Calculations on GdY2As2 in R-3m with r2SCAN meta-GGA yield a cell volume per atom of 28.2 Å3/atom.
Calculations on Tl3Ti3I14 in P-1 with r²SCAN+rVV10 yield a cell volume per atom of 37.7 Å3/atom.
Calculations on ZnMn3Te4 in I-42m with r2SCAN meta-GGA yield a cell volume per atom of 30.7 Å3/atom.
With HSE06 hybrid DFT, we obtain for Cs2HfO3 in Cmcm a calculated band gap of 4.61 eV.
Calculations on Cs2CuP in Cmcm with DFT (PBE) yield a density of 4.39 g/cc and an E_coh of 2.39 eV atom⁻¹.
Calculations on HfTa3O6 in R-3 with DFT (PBE) yield a calculated band gap of 1.12 eV.
With r²SCAN+U, we obtain for LiFeO(AsO4) in P2/c a total magnetic moment per atom of 0.00 μB per atom.
With r²SCAN+rVV10, we obtain for TlBeF3 in P-62m a formation energy of -2.88 eV atom⁻¹.